Computed values

HfZrO₄ (P4̄m2, no. 115), +4.5% shear strain between [001] and [110] by DFT (PBEsol) -> lowest optical phonon at the zone centre (negative if imaginary) 104.3 cm⁻¹, mean electronic relative permittivity 5.347, long-wavelength refractive index (mean over directions) 2.312
GeSi4C5 (I-4m2) by GFN1-xTB (tight binding) -> shear modulus (Hill average) 131.7 GPa, Young's modulus (Hill average) 323.1 GPa, elastic constant C11 396.5 GPa, elastic constant C12 57.42 GPa, elastic constant C13 136.0 GPa
PdPtS2 (P-3m1) by DFT (PBE) -> volume 16.9 Å³ per atom
Mg₂TiGeO₆ (R3, no. 146) by MACE-MPA-0 (machine-learned potential) -> energy of formation -2.67 eV per atom